compound; space group; system; functional; remark; result
Si2CN4; Aea2; As on N's site, on the 8b site with 1 C neighbours at a mean 1.21 Å; DD-RSH-CAM; this charge state isn't settled; "minimum As–C interatomic distance in charge state -2 1.91 angstrom; displacement of As from the lattice site in charge state -2 0.57 angstrom; minimum As–C interatomic distance in charge state -3 1.93 angstrom; displacement of As from the lattice site in charge state -3 0.57 angstrom"
amorphous Al2O3 with 7.2 OH per nm²; -; reaction O-H* + butanal → O-(butanal·H)*, 1.11 nm² cell; ωB97M-V//r2SCAN+rVV10; "r2SCAN+rVV10 missed its lab check on barriers; includes a surface proton's move; one patch of a glass that a learned potential made; other bonds change too; the slab has a lower form"; E_a from the adsorbed state 1.23 eV
HI adsorbed on the Al-terminated θ-CuAl2(001) surface; -; -; optB88-vdW//rev-vdW-DF2; "the same calculation in rev-vdW-DF2 missed its lab check; some starts fell apart, so it may be short-lived"; adsorption energy ΔE_ads (exothermic negative) -0.36 eV
m-HfO2; -; Co replacing Hf (Co_Hf), total spin moment of 3 μB in the +2 charge state and 2 μB in the +1 charge state, with a metastable structure in the +1 charge state; HSE06; "the same atoms are lower as another defect; the spin is unsure; the host itself traps this carrier about as well"; "ε(1+/2+) − E_v 0.39 eV; E_c − ε(1+/2+) 5.32 eV"
amorphous gallium-zinc oxide (5:1 Ga:Zn); -; "O atom (bonded to 3 Ga; to 4 Ga without the defect; 2.48 Å from the defect) at interstitial H (charge -1; as a hydroxyl; nearest metals Ga at 2.5 Å, Ga at 2.6 Å, Ga at 2.6 Å, Ga at 2.7 Å and Ga at 2.8 Å)"; LAK on r2SCAN geometries; "such values missed their lab check; a learned potential made the glass; metals trap two of the electrons, and in HSE06 such forms are almost never as stable as charge +1"; ¹⁷O quadrupole coupling C_Q (eQV_zz/h) 4.95 MHz
Ge in place of one Al atom 4.4 Å below the Al/Ir-terminated IrAl(110) surface; -; -; RPBE on rescaled rev-vdW-DF2 geometries; the same calculation in rev-vdW-DF2 missed its lab check on pure metals; Ge-for-Al substitution energy vs. solid germanium and aluminum 2.10 eV
adsorbed BO on the Ni-terminated (100) surface of δ-Ni2Si (axis convention b < a < c); -; -; optB88-vdW//rev-vdW-DF2; the same calculation in rev-vdW-DF2 missed its lab check; energy of formation from BH3(g), H2O(g) and H2(g) -2.08 eV
model SiOCH: methylated a-SiO2, 2.8 Si-CH3 nm⁻², 1.4 OH nm⁻²; -; bis(cyclopentadienyl)dimethylhafnium adsorbed, 1.45 nm² periodic slab model; transition-state theory on ωB97M-V//r2SCAN+rVV10; "not checked against measurements; one patch of a glass that a learned potential made; the slab may have a lower form"; "activation energy of non-dissociative desorption at 250 °C (Arrhenius) 0.71 eV; log10 of the rate coefficient for molecular desorption in s⁻¹ at 150 °C 9.5; log10 of the rate coefficient for molecular desorption in s⁻¹ at 250 °C 11.2; log10 of the rate coefficient for molecular desorption in s⁻¹ at 350 °C 12.2; log10 of the rate coefficient for molecular desorption in s⁻¹ at 450 °C 13.0"